First-principles data

1. O6PtSrW (#149): r2SCAN meta-GGA (remark: without LO-TO splitting) highest optical phonon frequency at Γ 766 1/cm
2. NbPt2Zn (#123), fixed MgNbPt2 cell: DFT-LDA lowest q = 0 optical phonon frequency ν_opt (minus sign if imaginary) 83.29 1/cm
3. Al3As2Ga2P3 (#160): HSE06 hybrid DFT calculated energy band gap 1.87 eV
4. SrLaAuSTe2 (Cmcm): PET-OMAD-S+D3(BJ) (machine-learned potential) V/N 26.5 Å^3/atom
5. Al2In2PAsSb2 (Fmm2): GGA-PBEsol (remark: doubtful: the gap is so narrow that the bands may be inverted) average electron effective mass 0.06 m_e
6. MoP2V (#25), 1/1 superlattice: HSE06 hybrid DFT density of states within about 0.4 eV of the Fermi energy 0.419 states/eV per atom
7. Al4CCl6O (#160): HSE06+D3(BJ) lowest q = 0 optical phonon frequency ν_opt (minus sign if imaginary) -97.95 1/cm
8. NOSbTh2 (#156): GGA-PBEsol B0 123 GPa
9. BaNi2O8Sr5 (#5): HSE06 hybrid DFT V/N 16.0 Å^3/atom
10. PdTe (R3m): GGA-PBEsol density of states within about 0.2 eV of the Fermi energy 0.440 states/eV per atom
11. InMgPdSc (#216): HSE06 hybrid DFT formation enthalpy -0.64 eV atom⁻¹
12. GaSSeTl (#186): r²SCAN+D3(BJ) formation enthalpy -0.45 eV atom⁻¹
13. RbNa2H3 (Immm): r²SCAN+D4 static dielectric constant 8.1
14. Hf2Mg3Pd6Zr (#71): GGA-PBEsol lowest q = 0 optical phonon frequency ν_opt (minus sign if imaginary) 48.94 1/cm
15. CCaFLiO3 (#187): HSE06 hybrid DFT formation enthalpy -2.40 eV atom⁻¹
16. AgLaNiZn (#160): HSE12s calculated energy band gap 0.00 eV